Task: estimate the r2SCAN result for Fe2InIrO6 in P-3m1.
Answer: largest site-resolved magnetic moment 3.61 Bohr magnetons, spontaneous magnetization 0.00 T and energy of the lowest non-ferromagnetic order relative to the ferromagnetic state -236 meV per magnetic atom